Calculations on Nb2TaTi3C6 (space group P2/m, No. 10) (+4.5% shear strain between [100] and [001]) with LAK yield a density of states within about 0.4 eV of the Fermi level of 0.277 states/eV per atom. Calculations on Ti3Ta3Al2C4 (space group P-3m1) (+2.4% biaxial strain in the (0001) plane, other dimensions held) with WC yield a density of states within about 0.4 eV of the Fermi level of 0.321 states/eV per atom. Calculations on NbTaTi2O8 (space group C2/m, No. 12) with MS2 yield a density of states within about 0.4 eV of the Fermi level of 0.381 states/eV per atom, a spin polarisation near the Fermi level of 58.88 % and a largest spin moment on one atom of 0.592 μB. With GGA-PBE, we obtain for FeAl2O4 (iron aluminate) (space group Fd-3m, No. 227) (+2% uniaxial strain along [110]) (remark: doubtful: the average over energy may be far from the value at the Fermi level itself, and can even change the other way) a density of states within about 0.4 eV of the Fermi level of 0.394 states/eV per atom. With GFN1-xTB (tight binding), we obtain for ReMo2WS8 (space group P3m1, No. 156) a density of states within about 0.4 eV of the Fermi level of 0.289 states/eV per atom. With r²SCAN, we obtain for Sn3Ag7Au2 (space group Amm2, No. 38) (+1.2% shear strain between [010] and [100]) (remark: doubtful) a density of states within about 0.4 eV of the Fermi level of 0.274 states/eV per atom. Calculations on thiospinel Ni2CoS4 (at 4 GPa) with GGA-PBEsol yield a density of states within about 0.4 eV of the Fermi level of 0.481 states/eV per atom. Calculations on Ni2FeMn (space group Pmmm, No. 47) with PW91 yield a density of states within about 0.4 eV of the Fermi level of 0.822 states/eV per atom and a largest spin moment on one atom of 3.308 μB. Calculations on CrLaKO4 (space group I4mm, No. 107) with GGA-PBE (remark: doubtful) yield a density of states within about 0.4 eV of the Fermi level of 0.455 states/eV per atom and a spin polarisation near the Fermi level of 99.05 %. Calculations on ReMoS2Te2 (space group Imm2, No. 44) (-1.2% biaxial strain in the (001) plane) with GGA-PBEsol yield a density of states within about 0.4 eV of the Fermi level of 0.395 states/eV per atom, an energy relative to the unstrained cell of 2.067 meV/atom and a mean in-plane stress, positive in tension of -1.253 GPa. Calculations on Sn3C2Ge (space group P3m1) with GGA-PBEsol yield a density of states within about 0.4 eV of the Fermi level of 0.185 states/eV per atom. Calculations on Ti2NbWCo8 (space group Pmm2) with r²SCAN yield a density of states within about 0.4 eV of the Fermi level of 1.044 states/eV per atom, a spin polarisation near the Fermi level of -11.68 % and a largest spin moment on one atom of 1.524 μB. Calculations on Nb2CN (space group P-3m1, No. 164) (P-3m1 order with 25% unlike pairs) with GGA-PBE yield a density of states within about 0.4 eV of the Fermi level of 0.400 states/eV per atom. With r²SCAN, we obtain for Mo4W4Nb3Ta (space group Cm, No. 8) (+3% uniaxial strain along [100], other dimensions held) (remark: doubtful: the k-mesh, or the interpolation on it, may be too coarse) a density of states within about 0.4 eV of the Fermi level of 0.555 states/eV per atom. With DFT-LDA, we obtain for TiMo2Ni9 (space group R3m) (+1% uniaxial strain along [0001], other dimensions held) a density of states within about 0.4 eV of the Fermi level of 0.864 states/eV per atom. Calculations on PdNiGeSi (space group Pm) with r²SCAN yield a density of states within about 0.4 eV of the Fermi level of 0.271 states/eV per atom.